DFT results

According to HSE06, the La_Hf–Nb_Hf pair in monoclinic hafnia (charge +2, spin 1, about C1 symmetry, nucleus: Hf with 7 O at 2.00 to 2.42 Å, 7.44 Å from the atom with the most spin) has a net spin on the atom (in its Voronoi cell) of -0.014 electrons, a net s spin on the atom (in its PAW sphere) of -0.001 electrons and a net d spin on the atom (in its PAW sphere) of -0.014 electrons.

According to HSE06, antisite Si on the C sublattice neighboring vanadium on the Si site in 4H-silicon carbide (P6_3mc, #186) (4H polytype, charge 0, spin 1/2, on the quasi-cubic site of C and the quasi-cubic site of Si, about C1 symmetry, nucleus: V with 4 C at 1.90 to 2.40 Å and 2 Si at 2.28 to 2.61 Å, part of the defect and with the most spin) has a net spin on the atom (in its Voronoi cell) of 0.958 electrons, a net s spin on the atom (in its PAW sphere) of 0.009 electrons, a net p spin on the atom (in its PAW sphere) of 0.002 electrons and a net d spin on the atom (in its PAW sphere) of 0.921 electrons.